Calculations on an N atom (in C12H31AlN3; bonded to 2 C and Al) of reacted Al(NEt2)3 (turned into C12H31AlN3 (with H from the slab, on O)) on hydroxylated α-cristobalite SiO2(101) (single silanols, 4.9 OH/nm²) (adsorbed at a surface density of 0.61 × 10¹⁴ per cm²) with PBEsol ΔSCF on r2SCAN+rVV10 geometries (remark: its lab check passed, but had no case like this; other products may be lower) yield a N 1s binding energy (referenced to the vacuum level of the adsorbate-free surface, calibrated to one measured line) of 403.00 eV. With r2SCAN+rVV10, we obtain for Cl(ads) on bare p(2×2) Si(100) with buckled Si–Si dimers (adsorbate surface density 0.85 × 10¹⁸ m⁻²) a shortest Cl-Si bond length between adsorbate and surface of 2.08 Å. Calculations on the dipolar dissociation (DD) channel e⁻ + CHClI → Cl⁻ + [CHI]⁺ + e⁻ (gas phase) with B2GP-PLYP-D3(BJ)//ωB97X-D3(BJ) (remark: not checked against measurements) yield a thermochemical threshold at 0 K of 8.68 eV. With r2SCAN+rVV10, we obtain for antipolar orthorhombic (Pbca) ZrO2 with Si on 6.25% of the cation sites (clamped to the polar phase's (111) plane at 0% biaxial strain, in its own lowest orientation, one quasi-random Zr30Si2O64 cell) a Si effective coordination number of 4.3, an average first-shell bond length of Si of 1.724 Å, a Zr effective coordination number of 6.7, an average first-shell bond length of Zr of 2.148 Å, an O effective coordination number of 3.1 and an average first-shell bond length of O of 2.093 Å.